First-principles data

cristobalite-type BPO4, wavelength: 532
functional: at 532 nm, r²SCAN carried to HSE06's gap by Miller's rule
maximum phase-matched d_eff at 532 nm: 0.00 pm/V
NLO FOM d²/n³ (phase-matched, 532 nm): 0.00 pm²/V²
Kurtz–Perry effective NLO coefficient dKP at a fundamental wavelength of 532 nm: 0.66 pm/V
largest nonlinear optical coefficient d over all directions at 532 nm with all waves co-polarised: 0.90 pm/V

SD-Li2PO2N, wavelength: 532
functional: at 532 nm, r²SCAN carried to HSE06's gap by Miller's rule
maximum phase-matched d_eff at 532 nm: 0.41 pm/V
NLO FOM d²/n³ (phase-matched, 532 nm): 0.04 pm²/V²
Kurtz–Perry effective NLO coefficient dKP at a fundamental wavelength of 532 nm: 0.48 pm/V
largest nonlinear optical coefficient d over all directions at 532 nm with all waves co-polarised: 0.70 pm/V